Simulation summary

We ran DFT-HSE06 on In2GaP2Sb [I-4m2] and found that its calculated lowest direct band-gap energy E_dir is 0.770 eV.
We ran DFT-PBEsol on the neutral O interstitial (O(i)) in TaCo2B4 [Immm] (supercell size: 35 atoms) and found that its max. displacement of host atoms is 0.393 Å.
We ran DFT-r2SCAN on Cr5WOs2S8 [P1] and found that its electronic density of states near the Fermi level (within about 0.4 eV) is 0.457 states/eV per atom, its Hill-averaged shear modulus GH is 85.43 GPa, its VRH Young's modulus is 214.7 GPa, its mixing enthalpy with respect to P-1 W3OsS4 and P-1 Cr3OsS4 is 4.332 meV atom⁻¹, its Voigt-Reuss-Hill Poisson ratio ν_VRH is 0.257 and its longitudinal sound velocity vl (polycrystalline) is 5.757 km s⁻¹.
When Hf3CrAl2C2 [P3m1] is calculated with mBEEF, the electronic density of states near the Fermi level (within about 0.4 eV) is 0.333 states/eV per atom, the DOS spin polarization near EF is 5.14 % and the largest single-site spin moment (m_max) is 2.440 μ_B.
We ran r²SCAN+rVV10 on a hafnium germanate(0 1 0) slab [P21212] (film thickness 10.0 Å) and found that its electron affinity χ is 3.21 eV.
When Au2AgSn4 [R-3m] is calculated with DFT-PBEsol, the ΔHf is -0.14 eV per atom.
We ran DFT-r2SCAN on a vanadium metal(0 0 1) slab [Pm-3n] (film thickness 11.2 Å) and found that its surface energy σ is 2.84 J/m². In the lab, V (bcc, Im-3m) shows a mean surface energy of 2.5 J/m².
When Ti3Nb2Ru5 [P2/m] is calculated with HISS, the electronic density of states near the Fermi level (within about 0.2 eV) is 0.338 states/eV per atom.